First-principles data

When a shorted capacitor of wurtzite Al0.67Sc0.33N (0001) between Al(111) electrodes (6 cation planes thick, ordered alloy with zigzag chains of the rarer cation, fcc Al strained to fit the film, abrupt single-domain model) is calculated with LDA on r2SCAN+rVV10 geometries (remark: not checked against measurements; the film is so thin that its interfaces distort its middle; an electrode reconstructed), the out-of-plane electric field in the film (negative when opposite to the polarization) is 1.2 MV/cm. When an O atom (bonded to 3 Ga at 1.79 to 1.94 Å) in Ga<sub>2</sub>O<sub>3</sub> with an amorphous structure (quenched structure 1, no defects) is calculated with HSE06 on r2SCAN geometries (remark: such values missed their lab check; a learned potential made the glass), the ¹⁷O quadrupole coupling constant (C_Q) is 5.22 MHz. We ran r2SCAN+rVV10 on pyridine adsorbed on model native oxide of Cu: Cu<sub>2</sub>O(100), bridging OH coverage 5.6 per nm² (simulation cell cross-section 1.43 nm²) and found that its shortest distance from the molecule's N to the surface's H is 1.78 Å and its net QTAIM (Bader) charge of the adsorbed species is 0.03 e. We ran RPBE//r2SCAN+rVV10 on the removal of one surface atom as H2O(g) on initially bare α-MoO3(010), after adsorbing 10.8 HF per nm² (1.29 nm² cell) (remark: not checked against measurements; a rebuilt layer, which a real surface needn't reach; an upper bound; the slab may be too thin) and found that its ΔE<sub>rem</sub> (minimum over sites found, any ligands supplied by the surface) is 0.46 eV. When SiH<sub>2</sub>OC(CH<sub>3</sub>)(CHC(CH<sub>3</sub>)(O))(ads) → SiHOC(CH<sub>3</sub>)(CHC(CH<sub>3</sub>)(O))(ads) + H(ads) on Ir(211) is calculated with rev-vdW-DF2 (remark: the saddle is mainly another motion than the bond's breaking), the length of the breaking Si-H bond in the transition state is 1.52 Å, the absolute value of the transition-state imaginary frequency, frozen slab is 78 cm-1, the net Bader charge of the adsorbate at the transition state is 0.27 e and the ΔZPE‡ (forward) is -0.03 eV. When the band of the rock of CH3 bonded to Si (mixed with the antisymmetric Si-C stretch of CH3 bonded to Si; motion of the slab's own bonds; the 3rd highest in wavenumber of 3 such; 3 modes per cell) at the reacting site after the step O-H* + SiMe3Cl → O-SiMe3* + HCl on amorphous SiO2 with 4.1 OH per nm² (1.5 nm² cell) is calculated with DFT (PBEsol) (remark: such values missed their lab check in r2SCAN+rVV10; one small patch, and a learned potential made the glass; the product may have lower forms; less sure, as it couples to atoms that were held), the harmonic vibrational frequency (intensity-weighted average) is 653 cm-1. We ran RPBE on a single Re atom adsorbed on W(211) (remark: the same calculation in r2SCAN+rVV10 missed its lab check on metal adatoms) and found that its energy change on adsorbing an isolated atom on the surface (negative if bound) is -6.386 eV. When the gas-phase reaction TiH4 + H2S → TiH3(SH) + H2 is calculated with ωB97M-V, the modulus of the imaginary harmonic frequency of the transition structure is 500 cm-1, the S-H distance of the breaking bond at the TS is 1.454 Å, the Ti-H distance of the breaking bond at the TS is 1.732 Å, the TS H-H distance (new bond) is 1.368 Å and the r‡(Ti···S), forming is 2.596 Å. When Sn on In's site next to Zn on Ga's site in InGaZnO4 (P2/m) (Ga and Zn ordered in rows, charge +1, spin 1/2, on the In site with 6 O at a mean 2.19 Å, about Cs symmetry, nucleus: Zn with 4 O at 1.97 Å, part of the defect, 2.52 Å from the atom with the most spin) is calculated with PBEsol on HSE06 geometries (remark: not a gapped ground state in this method), the zinc-67 nuclear quadrupole coupling constant (NQCC) is 9.19 MHz and the local spin population from Voronoi analysis is 0.027 electrons. When the polar dissociation of an isolated SiH<sub>3</sub>(CF<sub>3</sub>) molecule by electron impact to isomerized SiH<sub>2</sub>(CF<sub>3</sub>)⁺ and H⁻ is calculated with ωB97M-V//ωB97X-D3(BJ) (remark: not checked against measurements), the thermochemical reaction threshold ΔE(0 K) is 9.81 eV. We ran transition-state theory on r2SCAN+rVV10 on the reaction La-O + H2O → La-OH + H-O of one molecule with one La-O bond in amorphous La2Si2O7 (at one 2.64 Å bond picked as typical, with the attacked La bonded to 8 O, and the leaving O to 1 Si and 3 La at angles of 94°, 98° and 113° to the bond) (remark: not checked against measurements; a learned potential made the glass; other bonds change too; the attacked bond doesn't fully break; a higher saddle may lie on the way; no tunnelling or back reaction) and found that its log10 prefactor (s⁻¹, incl. ZPE term, 25 °C) is 13.2, its log10 prefactor (s⁻¹, incl. ZPE term, 400 °C) is 13.2 and its log10 prefactor (s⁻¹, incl. ZPE term, 900 °C) is 13.3. We ran HSE06-D3(BJ)//r2SCAN+rVV10 on the etch reaction CoCl2(s) + 2 H(Me2amd)(g) → Co(Me2amd)2(g) + 2 HCl(g) (Me2amd = N,N'-dimethylacetamidinate) of crystalline CoCl<sub>2</sub> (R-3m) (remark: only r2SCAN+rVV10 has a lab check's verdict; another spin state is close in energy) and found that its total reaction energy per atom removed is 3.30 eV. We ran rev-vdW-DF2 on the Ag_Al defect in the topmost plane of the Al-terminated (110) surface of Al<sub>3</sub>Ti (remark: this method missed its lab check on pure metals) and found that its ΔE<sub>sub</sub> (Ag from Ag(s), Al to Al(s)) is 0.52 eV and its impurity segregation energy, E(this site) − E(same site type 5.4 Å deep) is -0.44 eV. When a Cl atom (bonded to Si, and to Mo of the surface; one of 4 alike) of intact adsorbed Si2Cl6 on clean Mo(110) (adsorbed at an areal density of 0.89/nm²) is calculated with PBEsol ΔSCF on r2SCAN+rVV10 geometries (remark: its lab check passed, but had no case like this; at best metastable, as a reacted form is lower), the Fermi-referenced Cl 2p3/2 XPS binding energy calibrated to a single measured peak is 200.45 eV. We ran RPBE//r2SCAN+rVV10 on the reaction AlCl* + F* + HCl(g) → AlCl2* + HF(g) at the added Al atom (originally bonded to 5 F) on α-AlF<sub>3</sub>(01-12) plus one AlF<sub>3</sub> unit (1.92 nm^2 surface supercell) (remark: not checked against measurements; a state may be metastable) and found that its ligand uptake energy (negative = exothermic) is 0.53 eV. We ran optB88-vdW//rev-vdW-DF2 on SiI<sub>2</sub>* on Si-terminated Mo<sub>3</sub>Si(110) (remark: the same calculation in rev-vdW-DF2 missed its lab check on binding energies; some starts fell apart, so it may be short-lived) and found that its Gibbs free energy change on adsorption (harmonic) at 200 °C and 10 Pa is -1.56 eV, its Gibbs free energy change on adsorption (harmonic) at 300 °C and 10 Pa is -1.29 eV and its Gibbs free energy change on adsorption (harmonic) at 400 °C and 10 Pa is -1.03 eV. We ran r2SCAN meta-GGA on oxygen atom at a regular site near the amorphous Al<sub>2</sub>O<sub>3</sub>/amorphous In<sub>3</sub>GaZn<sub>2</sub>O<sub>8</sub> interface (0.1 Å into the amorphous In3GaZn2O8 from interface 1, total charge +1, reaction: O-H → H on another O, sought towards the channel's middle) (remark: one path at one site in one model; only H's modes are counted; not checked against measurements) and found that its zero-point vibrational energy (ZPVE) correction to the forward barrier height, with H is -0.139 eV, its zero-point energy contribution to the forward reaction barrier for deuterium is -0.098 eV, its zero-point contribution to the barrier of the back reaction with hydrogen is -0.131 eV, its zero-point contribution to the barrier of the back reaction with deuterium is -0.093 eV, its ΔE<sub>ZPE</sub> (reaction, H) is -0.008 eV and its ZPE(final state) − ZPE(initial state), D isotope is -0.006 eV. We ran r2SCAN+rVV10 on the reaction [C4H11N]* + HfCl4 → [C4H11N]·HfCl4* at a full inhibitor layer of butylamine (bound by BuNH2 → C4H11N*; 1.7 per nm²) on amorphous Si<sub>3</sub>N<sub>4</sub> with 4.3 NH<sub>2</sub> and 4.3 NH per 100 Å² of surface (simulation cell cross-section 1.16 nm²) (remark: an unconfirmed saddle; one patch of a glass that a learned potential made; the reference layer relaxed to a lower form; the slab has a lower form) and found that its Bader partial charge on the reacting Si atom in the transition-state structure is 3.08 e, its Bader partial charge on the reacting N atom in the transition-state structure is -1.30 e and its Bader partial charge on the reacting Hf atom in the transition-state structure is 2.47 e. When gaseous YMe2 (name: dimethylyttrium) is calculated with B2GP-PLYP-D3(BJ)//ωB97X-D3(BJ) (remark: not checked against measurements), the vertical IE is 5.81 eV, the adiabatic IP is 5.75 eV, the vertical electron affinity is 0.85 eV, the AEA is 0.91 eV and the anion VDE is 0.89 eV. We ran HSE06 ΔSCF on r2SCAN+rVV10 geometries on a surface O atom (bonded to H and Hf, and to Ru of the adsorbate; 0.1 Å above the adsorbate-free surface's top heavy atom) beside the adsorbed product of the step O-H* + Ru(EtCp)(dmpd) → O-Ru(EtCp)* + Hdmpd (dmpd = 2,4-dimethylpentadienyl) on hydroxylated monoclinic HfO2(-111), with 2.3 terminal OH and 2.3 bridging OH per nm² (coverage 0.76 per nm²) (remark: its lab check passed, but had no case like this; the product may have lower forms) and found that its E<sub>B</sub>(O 1s) (adsorbate-free surface E<sub>vac</sub> = 0, calibrated to one experimental line) is 536.48 eV and its O 1s relative binding energy (substrate line set to zero) is 1.28 eV. When the aqueous conversion of [Ni(C4H4O6)(H2O)5] (octahedral, triplet, ligand bound by 1 carboxyl O, protonated at alcohol O ×2) to [Ni(C4H4O6)(H2O)4] (octahedral, triplet, ligand bound by 2 carboxyl O, protonated at alcohol O ×2) (balanced by liquid water; ligand, in any protonation state: L-tartrate) is calculated with LC-ωPBE-D3(BJ)/SMD//B3LYP-D4 with no outer waters (remark: not checked against measurements), the ΔG° at 25 °C is 6.1 kJ/mol. We ran r2SCAN meta-GGA on an H atom (neighbours Zn at 1.86 Å (which has 3 O), In at 2.09 Å (5 O); nearest O at 2.67 and 2.71 Å; H at 0.930 Å) at an O vacancy holding two H (charge +1; as H2; the missing O was bonded to 2 In, 1 Ga and 1 Zn; nearest metals Zn at 2.3 Å, In at 2.3 Å, In at 2.5 Å, Ga at 2.5 Å and In at 3.3 Å) in amorphous In-Ga-Zn oxide (In:Ga:Zn = 1:2:1) (remark: not checked against measurements; a learned potential made the glass; this form is never the stable one in HSE06) and found that its isotropic hyperfine constant A<sub>iso</sub> of ¹H is 223 MHz, its ¹H hyperfine coupling tensor principal component (smallest in magnitude) is 210 MHz, its principal value of A(¹H) with the second-largest magnitude is 215 MHz and its largest-magnitude principal value of the ¹H hyperfine tensor is 244 MHz. We ran DD-PBE0 on a substitutional nitrogen impurity (N_O) in amorphous In-Ga-Zn-O of composition In:Ga:Zn = 5:1:6 (In–O bond distances of 2.14, 2.20 and 2.21 Å at this oxygen site before the defect is introduced) (remark: a learned potential made the glass; not checked against measurements, and a related check on crystals missed; one site in one model) and found that its O-vacancy filling reaction energy vs. ½N<sub>2</sub> (q<sub>empty</sub> = 0, q<sub>filled</sub> = -1, E<sub>F</sub> at CBM, favorable below zero) is 1.44 eV and its O-vacancy filling reaction energy vs. ½N<sub>2</sub> (q<sub>empty</sub> = +2, q<sub>filled</sub> = -1, E<sub>F</sub> at CBM, favorable below zero) is 1.15 eV. When a B atom occupying an O lattice site (BO) in polar orthorhombic ZrO<sub>2</sub> (Wyckoff 4a site, coordinated by 4 Zr and 3 O, mean neighbour distance 2.35 Å) is calculated with r2SCAN with HSE06 band edges (remark: such peaks were too low in GaN), the peak emission energy E<sub>em</sub> for hole capture at charge +1 (if radiative) is 2.87 eV. When chemical (antisite) disorder in Ti<sub>3</sub>Al (P6<sub>3</sub>/mmc, No. 194) (S<sub>LRO</sub> = 0.75, versus 1 for the ordered crystal and 0 for random site occupancy) is calculated with DFT (PBEsol), the typical nearest-neighbor distance d(Al–Al) is 2.85 Å, the typical separation of Al from its nearest Ti neighbour is 2.80 Å and the typical nearest-neighbor distance d(Ti–Ti) is 2.80 Å. When COOH adsorption on Si-terminated MnP-type RhSi(011), axes ordered b < a < c is calculated with rev-vdW-DF2, the nearest-neighbour O_ads–Si_surf distance is 1.82 Å, the nearest-neighbour C_ads–Rh_surf distance is 1.99 Å, the nearest-neighbour C_ads–Si_surf distance is 2.38 Å, the r<sub>max</sub>(O–C), adsorbate-internal bonds is 1.32 Å and the d(O–H) in the adsorbate is 0.98 Å. When pašavaite (Pd<sub>3</sub>Pb<sub>2</sub>Te<sub>2</sub>) (geometry optimized at the r²SCAN level, axis convention a < c < b) is calculated with r2SCAN + Boltzmann transport with a constant mean free path (remark: this method missed its lab check; the bands' parts of the mean Hall coefficient nearly cancel, so unequal scattering could change even its sign), the single-band carrier concentration at 295 K from the absolute value of the mean R<sub>H</sub> is 1.79 ×10²² cm⁻³ and the Hall mobility per nm of mean free path at 295 K is 1.02 cm²/Vs. We ran transition-state theory on r2SCAN+rVV10 (no better than guessing on published processes) on the initial uptake of MoO2Cl2 after the inhibitor (dimethylamino)trimethylsilane (100 Pa; a layer with a one-molecule gap in each cell wherever it stays) on bare Mo(110) vs. a-InGaZnO<sub>4</sub> (6.9 OH/nm²) (precursor supplied at 10 Pa) (remark: this method missed its lab check on sticking probabilities; first steps on ideal surfaces, not a film's selectivity; one patch of a glass that a learned potential made; the slab has a lower form; this approach missed its lab check on selectivity; uptake on InGaZnO4 is rough; uptake on Mo(110) may be too high) and found that its base-10 logarithm of the uptake rate on Mo(110) relative to InGaZnO<sub>4</sub> at 250 °C is 0.2. When HiPr-amd adsorbed on Co/Si-terminated CoSi2(110) (HiPr-amd: N,N'-diisopropylacetamidine) is calculated with r2SCAN+rVV10//rev-vdW-DF2 (remark: the same calculation in rev-vdW-DF2 missed its lab check on binding energies), the Gibbs free energy change on adsorption (harmonic) at 200 °C and 10 Pa is -0.43 eV, the Gibbs free energy change on adsorption (harmonic) at 300 °C and 10 Pa is -0.09 eV and the Gibbs free energy change on adsorption (harmonic) at 400 °C and 10 Pa is 0.24 eV. When the reaction [C4H3S]* + Ru(tmm)(CO)3 → [C4H3S]Ru(tmm)(CO)2* + CO (Ru(tmm)(CO)3 = tricarbonyl(trimethylenemethane)ruthenium) at a full inhibitor layer of thiophene (bound by thiophene → C4H3S* + ½ H2; 3.9 per nm²) on pristine TiN(100) (supercell area 1.78 nm², p<sub>gas</sub> = 10 Pa) is calculated with transition-state theory on optB88-vdW//r2SCAN+rVV10 (remark: not checked against measurements; with estimated vibrations), the log10 of the site-normalized net reaction rate in s⁻¹ at 150 °C, with competing channels neglected is -12.9, the log10 of the site-normalized net reaction rate in s⁻¹ at 250 °C, with competing channels neglected is -10.9 and the log10 of the site-normalized net reaction rate in s⁻¹ at 350 °C, with competing channels neglected is -9.5. When interstitial Cu at the 90° Shockley partial in Si (Fd-3m) (Burgers vector 1/6⟨112⟩, line along ⟨110⟩, glide plane (111), core structure: glide set, with the single-period reconstruction, one defect per 15.4 Å of line) is calculated with r2SCAN meta-GGA, the shortest interatomic distance to Cu at the core in charge state +1 is 2.41 Å, the Löwdin atomic charge of Cu at the dislocation core (defect charge state +1) is 0.84 e, the distance of the lowest-energy site from the dislocation core centre, charge state +1 is 1.1 Å and the excess Voronoi volume, in the undecorated dislocation core, of the lowest-energy site for defect charge +1 is 2.9 %. We ran r2SCAN meta-GGA on an O atom (neighbours In at 2.03 Å (which has 5 O), Ga at 2.08 Å (4 O), In at 2.14 Å (6 O), In at 2.19 Å (6 O); H at 2.29 Å; 2.29 Å from the defect) at interstitial H (charge -1; as H on metal; nearest metals Ga at 1.8 Å, In at 1.8 Å, Zn at 2.9 Å, In at 3.0 Å and In at 3.3 Å) in amorphous In-Ga-Zn oxide (In:Ga:Zn = 3:1:2) (remark: such values missed their lab check; a learned potential made the glass; usually not the lowest form at this charge) and found that its ¹⁷O quadrupole coupling constant (C_Q) is -2.63 MHz and its EFG asymmetry parameter η is 0.48.